crystal & symmetry & case & functional & remark & result \\
\hline
MoSTe & R3m, no. 160 & atomically thin sheet, layer count 5 & DFT (LDA) & doubtful & work function 3.64 eV \\
CrGeTe$_3$ & R$\bar{3}$, no. 148 & neutral Cr vacancy defect ($\mathrm{Vac_{Cr}}$), supercell size: 30 atoms, reference: pure elements & rev-vdW-DF2 & - & formation energy 1.78 eV \\
NbS & P-6m2 & (11-20) surface, 6.5 Å film & DFT-r2SCAN & - & work function 3.97 eV \\
Ga2AlInAs4 & P-42m & - & DFT-HSE06 & doubtful: it includes the strain energy of another functional's geometry & energy of mixing from InGa3As4 and InAl3As4 in the P-43m structure 0.187 meV/atom \\